Crystal & Case & Theory & Remark & Thermochemical reaction threshold ΔE(0 K) [eV] \\
\hline
gas-phase dissociative electron attachment e⁻ + RuMeCl → RuMe + Cl⁻ & - & CCSD(T)//ωB97X-D3(BJ) & not checked against measurements; a ground state's spin is unsure & 0.22 \\
gas-phase dissociative ionization e⁻ + ZnEt2(thf) → ZnEt(thf) + C2H5⁺ + 2 e⁻ & thf: tetrahydrofuran & PBE0-D3(BJ)//ωB97X-D3(BJ) & not checked against measurements & 10.93 \\
gas-phase RhF$_2$⁺ production via e⁻ + RhF$_2$(NH$_2$) → RhF$_2$⁺ + NH$_2$ + 2e⁻ & - & B2GP-PLYP-D3(BJ)//ωB97X-D3(BJ) & not checked against measurements; a ground state's spin is unsure & 12.61 \\
the gas-phase ion-pair formation e⁻ + Sc(OH)3 → Sc(OH)2⁺ + OH⁻ + e⁻ & - & r²SCAN-D4//ωB97X-D3(BJ) & not checked against measurements & 9.61 \\
gas-phase ion-pair formation e⁻ + Et2S → CH3CH2SCH2⁺ + CH3⁻ + e⁻ & parent molecule: diethyl sulfide & PBE0-D3(BJ)//ωB97X-D3(BJ) & not checked against measurements & 10.35 \\
dissociative electron attachment to gas-phase MnCl$_3$ yielding Cl⁻ and MnCl$_2$ & - & B2GP-PLYP-D3(BJ)//ωB97X-D3(BJ) & not checked against measurements & -2.03 \\
the gas-phase ion-pair formation e⁻ + As(O)H → AsO⁺ + H⁻ + e⁻ & - & ωB97M-V//ωB97X-D3(BJ) & not checked against measurements & 10.04 \\
gas-phase dissociative electron attachment e⁻ + Mo(Me-amd) → Mo + Me-amd⁻ & Me-amd: N,N'-dimethylacetamidinato & B2GP-PLYP-D3(BJ)//ωB97X-D3(BJ) & not checked against measurements & 1.12 \\
gas-phase dissociative ionization e⁻ + Ni(CO)2(CNMe) → Ni(CO)2 + CNMe⁺ + 2 e⁻ & CNMe: methyl isocyanide & r²SCAN-D4//ωB97X-D3(BJ) & not checked against measurements & 12.91 \\
dissociative electron attachment to gas-phase GeH$_2$Br$_2$ yielding H⁻ and GeHBr$_2$ & - & CCSD(T)//ωB97X-D3(BJ) & not checked against measurements & 2.67 \\
gas-phase dissociative ionization e⁻ + AlH2(NEtMe2) → AlH(NEtMe2)⁺ + H + 2 e⁻ & - & PBE0-D3(BJ)//ωB97X-D3(BJ) & not checked against measurements & 8.50 \\
electron-impact ion-pair formation from gas-phase MoO$_2$ClI giving MoO$_2$Cl⁺ and I⁻ & - & B2GP-PLYP-D3(BJ)//ωB97X-D3(BJ) & not checked against measurements & 9.30 \\
gas-phase dissociative ionization e⁻ + Mo(NtBu)Cl2 → MoCl2 + NtBu⁺ (rearranged) + 2 e⁻ & - & ωB97M-V//ωB97X-D3(BJ) & not checked against measurements & 10.79 \\
dissociative electron attachment to gas-phase LaCl$_3$(PH$_3$) yielding Cl⁻ and LaCl$_2$(PH$_3$) & - & r²SCAN-D4//ωB97X-D3(BJ) & not checked against measurements & 1.77 \\
the gas-phase dissociative electron attachment e⁻ + C5Me5H → C5Me5⁻ + H & parent molecule: pentamethylcyclopentadiene & B2GP-PLYP-D3(BJ)//ωB97X-D3(BJ) & not checked against measurements & 1.96 \\
gas-phase dissociative ionization e⁻ + AsCl2(SMe) → AsCl2 + SMe⁺ + 2 e⁻ & - & B2GP-PLYP-D3(BJ)//ωB97X-D3(BJ) & not checked against measurements & 11.61 \\
the gas-phase dissociative ionization e⁻ + SnCpMe3 → SnCpMe2 + CH3⁺ + 2 e⁻ & - & B2GP-PLYP-D3(BJ)//ωB97X-D3(BJ) & not checked against measurements & 12.63 \\
gas-phase dissociative electron attachment e⁻ + SeCl(SMe) → SeCl⁻ + SMe & - & B2GP-PLYP-D3(BJ)//ωB97X-D3(BJ) & not checked against measurements & 0.03 \\
ion-pair production in the gas phase (e + SeO(OH) → SeO⁺ + OH⁻ + e) & - & ωB97M-V//ωB97X-D3(BJ) & not checked against measurements & 10.86 \\
the gas-phase dissociative electron attachment e⁻ + Ru(CO)3(CNMe) → Ru(CO)3⁻ + CNMe & CNMe: methyl isocyanide & B2GP-PLYP-D3(BJ)//ωB97X-D3(BJ) & not checked against measurements & 0.17 \\
dissociative attachment reaction e⁻ + Pt(O$_2$CH)$_2$(g) → Pt(O$_2$CH)⁻(g, rearranged) + O$_2$CH(g) & - & PBE0-D3(BJ)//ωB97X-D3(BJ) & not checked against measurements & 2.34 \\
the gas-phase dissociative ionization e⁻ + SnCl2(OH) → SnCl(OH)⁺ + Cl + 2 e⁻ & - & CCSD(T)//ωB97X-D3(BJ) & not checked against measurements & 11.54 \\
the gas-phase dissociative electron attachment e⁻ + Ir(PF3)3 → Ir(PF3)2⁻ + PF3 & - & ωB97M-V//ωB97X-D3(BJ) & not checked against measurements & -0.80 \\
gas-phase dissociative ionization e⁻ + Zr(MeCp)2Me(OMe) → Zr(MeCp)2Me⁺ + OCH3 + 2 e⁻ & - & r²SCAN-D4//ωB97X-D3(BJ) & not checked against measurements & 9.78 \\